At the r2SCAN meta-GGA level, YRh$_4$In$_3$ in R$\bar{3}$m shows a plasma energy ħω_p of 3.49 eV, an rms electron group velocity at E$_F$ of 4.41 ×10⁵ m/s, a λ × ρ$_0$ of 21.2 ×10⁻¹⁶ Ω m², a min. plasma freq. of 2.54 eV, an ω$_p$,max of 3.88 eV and a ρλ product along the best axis of 17.6 ×10⁻¹⁶ Ω m².
At the r2SCAN+rVV10 level, OsOF$_5$ in Pnma shows a number of 5d electrons per osmium atom in filled states of 4.6, a VBM-referenced center of mass of the occupied Os 5d partial DOS of -6.45 eV, a number of 2p electrons per oxygen atom in filled states of 4.2, a VBM-referenced center of mass of the occupied O 2p partial DOS of -4.19 eV, a number of 2p electrons per fluorine atom in filled states of 5.4 and a VBM-referenced center of mass of the occupied F 2p partial DOS of -3.64 eV.